First-principles data

Q: What does rev-vdW-DF2 give for an adlayer of PhMe on Mo(110) (simulation cell of 1.75 nm² in the surface plane) (remark: not checked against measurements; a forced packing, past saturation)?
A: The mean energy of adsorption per adsorbed species at 2.9 nm⁻² (more negative = stronger binding, zero = unbound) is -1.84 eV.